CNH2 on Ru(0001) / optB88-vdW//rev-vdW-DF2 (remark: the same calculation in rev-vdW-DF2 missed its lab check) / formation energy (against CH4(g), NH3(g) and H2(g)) 0.54 eV
SiF3* on Si-terminated PtSi(011) (setting with b < a < c) / RPBE//rev-vdW-DF2 (remark: the same calculation in rev-vdW-DF2 missed its lab check) / formation energy (against HF(g), SiH4(g) and H2(g)) -3.95 eV
SiCl2N(CH3)2 adsorbed on Si-terminated TiSi(210) (axes b < c < a) / RPBE//rev-vdW-DF2 (remark: the same calculation in rev-vdW-DF2 missed its lab check) / formation energy (against CH4(g), NH3(g), SiH4(g), HCl(g) and H2(g)) 0.20 eV
N on O's site in amorphous Ga-Zn oxide (Ga:Zn = 1:2), at an O site originally bonded to Zn at 1.90 Å, Zn at 1.92 Å, Zn at 1.95 Å, Zn at 2.04 Å, Fermi level at the conduction band minimum, against ½N2 and ½O2 / DFT-r2SCAN (remark: a learned potential made the glass; not checked against measurements, and a related check on crystals missed; one site in one model) / formation energy (charge +1) 6.14 eV / formation energy (charge -1) 3.90 eV